Computed values

[r2SCAN + T-matrix and Boltzmann transport] 3C-SiC (space group F-43m), Ba on C's site, charge +4, no free-carrier scattering, 1e20 defects/cm³ (remark: this method missed its lab check on dopants that give free carriers; the defect's scattering is probably a little low): lattice thermal conductivity at 300 K (with only the defect's force-constant change) = 212 W/(m K)